DFT results

| Crystal | System | Functional | Remark | E_f(V_Ru) [eV] | Energy of formation of a Ru self-interstitial [eV] |
|---|---|---|---|---|---|
| Ru self-diffusion along the coincidence interface of Ru(0001) with Ti-terminated TiN(111) | matched at 16:13 surface cells, rotated by 13.9°, TiN strained by 0.3% and 0.3% | r2SCAN | this method missed its lab check; an idealized interface | 1.67 | 4.42 |